{"formula": "BaLa2O4 (130)", "sg": "Cmcm", "xc": "RPBE", "ΔE_H2O* (RPBE) [eV]": -0.70}
{"formula": "NaPd8Se4Br8 (001)", "sg": "P-4m2", "case": "slab: large", "xc": "RPBE", "remark": "relaxed again to a volume 11% larger than its try's", "ΔE_H2O* (RPBE) [eV]": -0.43}
{"formula": "W7ReSi4 (001)", "sg": "P4/mmm", "case": "slab: large", "xc": "RPBE", "ΔE_H2O* (RPBE) [eV]": -0.25, "ΔE_NH3* (RPBE) [eV]": -0.76, "ΔE_H2O* − ΔE_NH3* calculated with RPBE [eV]": 0.51}
{"formula": "double perovskite Sr2NdTaO6 (100)", "xc": "RPBE", "ΔE_H2O* (RPBE) [eV]": -0.51}
{"formula": "Cu6PtO8", "sg": "Immm", "case": "(011) surface, slab: large", "xc": "RPBE", "remark": "relaxed again to a volume 9% larger than its try's", "ΔE_H2O* (RPBE) [eV]": -0.63, "ΔE_NH3* (RPBE) [eV]": -0.97, "ΔE_H2O* − ΔE_NH3* calculated with RPBE [eV]": 0.34}
{"formula": "RhIrB2", "sg": "C2/m", "case": "(001) surface, slab: large", "xc": "RPBE", "ΔE_H2O* (RPBE) [eV]": -0.30, "ΔE_NH3* (RPBE) [eV]": -0.99, "ΔE_H2O* − ΔE_NH3* calculated with RPBE [eV]": 0.70}